alpha-MoO3 [Pnma] | optB88-vdW (remark: doubtful: it includes the strain energy of another functional's geometry) | relative total energy (P21/c phase taken as zero): 27.60 meV per atom
Nb5Ge3 [I4/mcm] | PBE | density of states within about 0.4 eV of the Fermi energy: 0.448 states/eV per atom
Ti4SiN3 [#194] | PET-OMat-S (machine-learned potential) (remark: without LO-TO splitting) | ω_max(Γ): 575 cm⁻¹
MnPdAgIn [F-43m] | PBEsol | computed energy gap: 0.00 eV
ordered Ga0.5Al0.5P [#156] | PBE+D3(BJ) | static dielectric constant κ: 11.3
TiPtS2Se2 [P2/m] | PBE+D3(BJ) | avg. NN distance at the Ti site (6 neighbors): 2.477 Å
zinc-blende ZnS, +1% strain along [110], no Poisson relaxation | PBE | mean nearest-neighbor separation: 2.363 Å | min. S–1NN distance: 2.363 Å | longest S–neighbour distance in the first coordination sphere: 2.368 Å
In2MnF4 [#139] | HSE06 | magnetization M: 0.71 μB/atom
rutile VO2 [P42/mnm], -1.6% biaxial strain in the (100) plane | r²SCAN | magnetization M: 0.33 μB/atom
PtSn4 [#68], -1.5% (001) biaxial strain | PBEsol | density of states within about 0.2 eV of the Fermi energy: 0.311 states/eV per atom | energy difference ΔE with respect to the unstrained lattice: 4.138 meV per atom | average in-plane stress (tensile positive): -1.944 GPa
BiNbSe4 [#65] | PBE | average volume per atom: 28.8 Å^3/atom
Cd2BiPTe6 [#157] | PBEsol+D3(BJ) | density of states within about 0.2 eV of the Fermi energy: 0.469 states/eV per atom